DFT results

the (10-10) Zn4Mg6Ac surface (space group P-6m2, no. 187) was studied in RPBE (remark: on the Ac side of (10−10), C next to Ac, H to Ac and Mg), where its RPBE dissociative adsorption energy of CH4 (adjacent fragments) equals 0.25 eV.

The (111) surface of NiCd (space group Fd-3m) was studied in RPBE (remark: on the Ni side of (111), C next to Ni, H to Cd and Ni), where its RPBE dissociative adsorption energy of CH4 (adjacent fragments) equals 0.71 eV.

Within RPBE, the (103) Sn3CuK surface (space group I4mm, no. 107) (remark: on the first side of (103), C next to Cu, H to Cu and Sn) is found to have a RPBE dissociative adsorption energy of CH4 (adjacent fragments) of 1.37 eV.